DFT results

| crystal | space group | system | functional | remark | result |
|---|---|---|---|---|---|
| H_i in a-In-Ga-Zn-O (In:Ga:Zn = 2:1:3) | - | N = 162 atoms, sample 4 | HSE06 + transition-state theory with r2SCAN prefactors | a learned potential made the glass; the activation energy is too high, to judge by measurements; the highest saddle's energy is only estimated | log10 of the defect diffusion coefficient in cm²/s for charge state +1 at 100 °C -17.9; log10 of the defect diffusion coefficient in cm²/s for charge state +1 at 200 °C -14.4; log10 of the defect diffusion coefficient in cm²/s for charge state +1 at 300 °C -12.1; log10 of the defect diffusion coefficient in cm²/s for charge state +1 at 400 °C -10.5 |
| S at the coincidence interface of Mo(001) with TiN(001) | - | one solute atom per 0.79 nm², matched at 8:9 surface cells, rotated by 45°, TiN strained by -0.7% and -0.7% | RPBE | the same calculation in r2SCAN missed its lab check; an idealized interface, with no sites tried inside the TiN | Rice-Wang embrittlement energy per solute atom, signed negative for embrittlers and positive for cohesion enhancers, solute ending up on the TiN fracture surface 0.03 eV |
| AlB2 | P6/mmm, #191 | (0001)-oriented single crystal, current direction [11-20], completely diffuse boundary scattering at the surfaces | r2SCAN + a Boltzmann size-effect model | not checked against measurements; its bulk resistivity comes from a calculation that missed its lab check | resistivity of a 5 nm wide square wire at 295 K 30.8 μΩ-cm; resistivity of a 10 nm wide square wire at 295 K 17.5 μΩ-cm; resistivity of a 20 nm wide square wire at 295 K 10.7 μΩ-cm |
| gas-phase reaction BPhCl2 → BCl2 + Ph | - | - | PBE0-D3(BJ) | - | reactant B-C distance to the leaving group 1.540 angstrom; total Wiberg-Mayer bond order to the dissociating ligand 1.05; relaxed stretching force constant of the bond being broken 420 N/m; q_Bader(LG), reactant (LG = leaving group) -0.62 e; bond snapping energy (electronic, unrelaxed fragments) 519 kJ mol⁻¹ |
| gas-phase ion-pair formation e⁻ + GeH(NMe2) → Ge(NMe2)⁺ + H⁻ + e⁻ | - | - | r2SCAN-D4//ωB97X-D3(BJ) | not checked against measurements | 0 K thermochemical threshold energy 8.76 eV |
| hydroxylated (001) surface of anatase TiO2, bearing 4.7 terminal OH groups per square nanometre | - | reaction O-H* + MoO2Cl2 → O-MoO2Cl* + HCl (first ligand exchange), surface supercell of 1.28 nm² | r2SCAN+rVV10 | - | formed Mo-O bond length in the final state (FS) 1.86 angstrom |
| Ba-substituted perovskite SrTiO3 (2 Ba on Sr sites per 8 formula units) | - | disorder modeled by one quasirandom supercell at zero stress | HSE06 on r2SCAN+rVV10 geometries | not checked against measurements | relative energy ΔE referenced to 0.75 perovskite SrTiO3 and 0.25 perovskite BaTiO3 13.2 meV per formula unit |
| O vacancy near the amorphous Al2O3/amorphous InGaZn4O7 interface | - | distance from interface 2 into the amorphous Al2O3: 0.4 Å | HSE06 | one site in one model; shallow levels aren't counted; a nearby site is lower; a lower state of another sort isn't counted; includes a wider rearrangement of the stack; a lower structure may be missing | charge state stable throughout the band gap of amorphous InGaZn4O7 2 e |
| wurtzite-structure AlN with 25% of its cation sites occupied by La | - | cell relaxed to zero stress, single Al36La12N48 SQS, all units switched together via the layered hexagonal phase | r²SCAN | the same calculation in r2SCAN+rVV10 missed its lab check; real films switch at far lower fields | forward-switching intrinsic Ec, from the steepest gradient of the energy–polarization path 36.8 MV/cm; backward intrinsic coercive field (maximum-slope estimate from the switching path) 29.9 MV/cm |
| Si–Si cleavage step in silicon wet etching by aqueous HO2⁻ (cluster model Si(SiH3)(OH)2-SiH3, no O–O cleavage) | - | 1 M etchant, 3 more waters treated explicitly, associative channel | DLPNO-CCSD(T)/CBS//B3LYP-D4 plus ωB97M-V/SMD solvation | this method missed its lab check | ΔGRC relative to isolated reactants (T = 25 °C) -14.2 kJ mol⁻¹; G(TS1) − G(separated reactants) for Si–O formation at 25 °C 16.7 kJ mol⁻¹; Gibbs free energy of the intermediate (adduct) relative to the separated reactants at 25 °C -4.1 kJ mol⁻¹; free energy of the second transition state (Si–Si bond breaking with hydrogen transfer) with respect to the isolated reactants at 25 °C 18.7 kJ mol⁻¹; free energy of the product complex with respect to the isolated reactants at 25 °C -104.8 kJ mol⁻¹ |
| the gas-phase dissociative electron attachment e⁻ + SbF → Sb⁻ + F | - | - | B2GP-PLYP-D3(BJ)//ωB97X-D3(BJ) | not checked against measurements | 0 K thermochemical threshold energy 3.15 eV |
| antipolar o-HfO2 (Pbca) with 3.12% Ba cation substitution compensated by 1.56% vacancies on the O sublattice | - | epitaxial constraint: polar phase (111), biaxial strain +3%, orientation of lowest energy for this phase, 1 SQS, Hf31BaO63 | r²SCAN | not checked against measurements | shortest axis of the pseudocubic unit cell 5.102 angstrom; pseudocubic lattice parameter bpc, with apc ≤ bpc ≤ cpc 5.149 angstrom; max(apc, bpc, cpc) 5.322 angstrom |
| gaseous AlCl(OtBu) | - | name: (tert-butoxo)chloroaluminium | ωB97M-V//ωB97X-D3(BJ) | - | Al 3s character of the excess-electron orbital in the relaxed anion 54 %; Al 3p character of the excess-electron orbital in the relaxed anion 23 %; Cl 3p character of the excess-electron orbital in the relaxed anion 12 %; fraction of the excess-electron orbital not spanned by the occupied free-atom shells at the anion equilibrium geometry 4 %; RMS orbital radius of the additional electron in the relaxed negative ion 2.0 angstrom |
| TaN | P-6m2, #187 | vacancy-assisted nickel migration, substituting for N, as a complex with a vacant N site | r²SCAN | - | QB(Ni, TS) from Bader charge analysis -1.07 e; magnetic moment of Ni at the transition state 0.0 μ_B; relaxation volume at the saddle point 11.3 Å³; shortest Ni-Ta interatomic distance at the saddle point 2.27 angstrom; shortest Ni-N interatomic distance at the saddle point 2.94 angstrom |
| iPrOH adsorbed on chlorinated monoclinic HfO2(-111), with 2.3 terminal Cl and 6.9 bridging Cl per nm² | - | adsorbed without dissociation, 0.76/nm² | ωB97M-V//r2SCAN+rVV10 | not checked against measurements | adsorption energy (negative if bound) -0.69 eV |
| dissociation of adsorbed SiH2Cl2 into adsorbed SiH2Cl and Cl on Mo(321) | - | - | optB88-vdW//rev-vdW-DF2 | not checked against measurements | ΔE of reaction with adsorbates at infinite separation -3.27 eV |